Calculated properties

transition-state theory on HSE06-D3(BJ)//r2SCAN+rVV10 gives the reaction O-H* + Ru(C6H6)(chd) → O-Ru(C6H6)(chd·H)* (Ru(C6H6)(chd) = (benzene)(1,3-cyclohexadiene)ruthenium) at a full inhibitor layer of (dimethylamino)trimethylsilane (bound by SiMe3(NMe2) + H* → SiC3H9* + C2H7N; 2.8 per nm²), less one molecule per cell, on a-SiO2 (4.1 OH/nm²) (surface cell area 1.45 nm², p = 10 Pa) (remark: not checked against measurements; an unconfirmed saddle; one patch of a glass that a learned potential made; the product can fall back, so it assumes a further step that takes 1 s; the slab has a lower form; with estimated vibrations) a log10 of net reaction events per site per second at 150 °C, disregarding competing reactions of -17.5, a log10 of net reaction events per site per second at 250 °C, disregarding competing reactions of -17.1 and a log10 of net reaction events per site per second at 350 °C, disregarding competing reactions of -16.8.